Computed values

intermediate formed en route to WH(BH$_{2}$O)Cl$_{4}$ in the gas-phase addition reaction between WOCl$_{4}$ and BH$_{3}$, singlet, with both the old and the new bonds by ωB97X-D3(BJ) => B-H distance (bond that the reaction breaks) 1.34 Å, B-H Mayer bond order (bond that the reaction breaks) 0.48, W-H distance (bond that the reaction forms) 1.90 Å, W-H Mayer bond order (bond that the reaction forms) 0.45, B-O distance (bond that the reaction forms) 1.52 Å, B-O Mayer bond order (bond that the reaction forms) 0.66
gaseous BH2(OH), name: hydroxyborane by ωB97X-D3(BJ) => B-H distance (center to ligand) 1.196 Å, B-O distance 1.355 Å, H-B-H angle 123 degrees, smallest H-B-O angle 117 degrees, largest H-B-O angle 120 degrees
gaseous BH2(OEt)⁺, doublet, cation of: ethoxyborane by ωB97X-D3(BJ) => B-H distance (center to ligand) 1.223 Å, B-O distance 1.286 Å, H-B-H angle 116 degrees, H-B-O angle 122 degrees
gaseous BH2Me by PBE0-D3(BJ) => B-H distance (centre to ligand) 1.198 Å, B-C distance (centre to ligand) 1.548 Å, intrinsic atomic orbital charge on the central B 0.08 e, Bader charge on the central B 1.94 e
gaseous BH2(NMe2)⁺, doublet, cation of: (dimethylamino)borane by ωB97X-D3(BJ) => B-H distance (center to ligand) 1.188 Å, B-N distance 1.484 Å, H-B-H angle 127 degrees, H-B-N angle 117 degrees
bimolecular gas-phase addition step BH$_{3}$ + WOF$_{4}$ → WH(BH$_{2}$O)F$_{4}$ by ωB97X-D3(BJ) => B-H distance (broken bond, in the product) 3.50 Å, B-H Mayer bond order (broken bond, in the product) 0.00, W-H distance (new bond in the product) 1.71 Å, W-H Mayer bond order (new bond in the product) 0.95, B-O distance (new bond in the product) 1.36 Å, B-O Mayer bond order (new bond in the product) 0.99
gaseous BH3(AsH3), name: (arsine)trihydridoboron by ωB97X-D3(BJ) => B-H distance (center to ligand) 1.208 Å, B-As distance 2.059 Å, As-B-H angle 103 degrees, H-B-H angle 115 degrees
gaseous BH2(iPr) by PBE0-D3(BJ) => B-H distance (centre to ligand) 1.199 Å, B-C distance (centre to ligand) 1.546 Å, intrinsic atomic orbital charge on the central B 0.05 e, Bader charge on the central B 1.92 e